First-principles data

[PET-OMat-S (machine-learned potential)] Mn2AgTe4 (space group Fd-3m): K_0 = 46 GPa
[PBE0@PBE] Al1 B1 P2 (space group Pm), +0.5% uniaxial deformation along [001]: calculated lowest direct band-gap energy E_dir = 1.992 eV